Crystal; Symmetry; System; Method; Remark; Result
α-aluminum oxide; -; Ca-Cu pair (Ca(Al)–Cu(i)), charge +1, spin 1/2, about C1 symmetry, nucleus: O with 4 Al at 1.93 to 2.10 Å and 1 Cu at 2.02 Å, 2.02 Å from the atom with the most spin; HSE06; -; "¹⁷O hyperfine coupling (Axx + Ayy + Azz)/3 -12.6 MHz; ¹⁷O anisotropic hfi parameter (A∥ − a)/2 -6.64 MHz; ¹⁷O quadrupolar coupling constant CQ 1.94 MHz; EFG asymmetry parameter η 0.35; ∫(ρ↑ − ρ↓) dV over the atom's Voronoi cell 0.030 electrons; net s-electron spin within the atom's projector augmented-wave sphere 0.002 electrons"
monoclinic HfO2; -; substitutional technetium impurity at the hafnium site, charge -2, spin 1/2, about C1 symmetry, nucleus: O with 3 Hf at 2.10 to 2.19 Å and 1 Tc at 2.33 Å, 2.33 Å from the atom with the most spin; HSE06; -; "¹⁷O hyperfine coupling (Axx + Ayy + Azz)/3 -8.40 MHz; ¹⁷O anisotropic hfi parameter (A∥ − a)/2 -1.64 MHz; ¹⁷O quadrupolar coupling constant CQ -1.04 MHz; EFG asymmetry parameter η 0.48; ∫(ρ↑ − ρ↓) dV over the atom's Voronoi cell 0.010 electrons; net s-electron spin within the atom's projector augmented-wave sphere 0.001 electrons"
α-quartz silica; P3221; Al-Li pair (Al(Si)–Li(i)), charge +1, spin 1/2, about C1 symmetry, nucleus: O with 2 Si at 1.60 to 1.64 Å, 2.52 Å from the atom with the most spin; HSE06; HSE06, which gave the structure, may spread the hole too far; "¹⁷O hyperfine coupling (Axx + Ayy + Azz)/3 -14.1 MHz; ¹⁷O anisotropic hfi parameter (A∥ − a)/2 -16.6 MHz; ¹⁷O quadrupolar coupling constant CQ -4.75 MHz; EFG asymmetry parameter η 0.44; ∫(ρ↑ − ρ↓) dV over the atom's Voronoi cell 0.091 electrons; net s-electron spin within the atom's projector augmented-wave sphere 0.002 electrons"
monoclinic zirconium dioxide; -; Bi incorporated on the Zr sublattice (Bi(Zr)), charge 0, spin 1/2, about C1 symmetry, nucleus: O with 3 Zr at 2.13 to 2.26 Å and 1 Bi at 2.35 Å, 2.35 Å from the atom with the most spin; HSE06; this charge is never the stable one; "¹⁷O hyperfine coupling (Axx + Ayy + Azz)/3 -27.4 MHz; ¹⁷O anisotropic hfi parameter (A∥ − a)/2 -9.82 MHz; ¹⁷O quadrupolar coupling constant CQ -2.05 MHz; EFG asymmetry parameter η 0.20; ∫(ρ↑ − ρ↓) dV over the atom's Voronoi cell 0.062 electrons; net s-electron spin within the atom's projector augmented-wave sphere 0.004 electrons"
HZO; Pc; Ga-H pair (Ga(Hf)–H(i)), polar orthorhombic phase, Hf and Zr in alternate (001) planes, charge +1, spin 1/2, about C1 symmetry, nucleus: O with 2 Hf at 2.10 to 2.18 Å, 1 Zr at 2.25 Å and 1 O at 2.27 Å, 2.27 Å from the atom with the most spin; HSE06; a lower, rearranged state exists; "¹⁷O hyperfine coupling (Axx + Ayy + Azz)/3 -58.4 MHz; ¹⁷O anisotropic hfi parameter (A∥ − a)/2 -61.9 MHz; ¹⁷O quadrupolar coupling constant CQ -5.21 MHz; EFG asymmetry parameter η 0.09; ∫(ρ↑ − ρ↓) dV over the atom's Voronoi cell 0.379 electrons; net s-electron spin within the atom's projector augmented-wave sphere 0.010 electrons"
hafnium silicate; I41/amd; Ti-Y pair (Ti(Hf)–Y(Hf)), charge 0, spin 1/2, about C1 symmetry, nucleus: O with 1 Si at 1.67 Å, 1 Ti at 2.18 Å and 1 Y at 2.33 Å, with the most spin; r2SCAN on HSE06 geometries; in a test radical the isotropic part was over 25% off the all-electron value; "¹⁷O hyperfine coupling (Axx + Ayy + Azz)/3 -86.5 MHz; ¹⁷O anisotropic hfi parameter (A∥ − a)/2 -75.6 MHz"
monoclinic gallium(III) oxide; -; Fe-Zn pair (Fe(Ga)–Zn(Ga)), charge +2, spin 3, on the Ga site with 4 O at a mean 1.84 Å and the Ga site with 6 O at a mean 2.00 Å, about C1 symmetry, nucleus: O with 2 Ga at 1.91 to 2.05 Å and 1 Zn at 2.00 Å, 4.7 Å from the atom with the most spin; r2SCAN on HSE06 geometries; "the ground state is unsure; in a test radical the isotropic part was over 25% off the all-electron value"; "¹⁷O hyperfine coupling (Axx + Ayy + Azz)/3 -16.3 MHz; ¹⁷O anisotropic hfi parameter (A∥ − a)/2 -16.6 MHz"
rutile TiO2; P42/mnm; Y on Ti's site, charge 0, spin 1/2, about C1 symmetry, nucleus: O with 3 Ti at 2.11 to 2.17 Å, with the most spin; DD-PBE0 on HSE06 geometries; -; "¹⁷O hyperfine coupling (Axx + Ayy + Azz)/3 -40.3 MHz; ¹⁷O anisotropic hfi parameter (A∥ − a)/2 -121 MHz; ¹⁷O quadrupolar coupling constant CQ -12.8 MHz; ∫(ρ↑ − ρ↓) dV over the atom's Voronoi cell 0.816 electrons"
zincite (zinc oxide); -; Ga-N pair (Ga(Zn)–N(O)), charge +1, spin 1/2, about Cs symmetry, nucleus: O with 4 Zn at 1.93 to 2.00 Å, 3.31 Å from the atom with the most spin, mean of 2 alike; r2SCAN on HSE06 geometries; in a test radical the isotropic part was over 25% off the all-electron value; "¹⁷O hyperfine coupling (Axx + Ayy + Azz)/3 -1.89 MHz; ¹⁷O anisotropic hfi parameter (A∥ − a)/2 -4.38 MHz"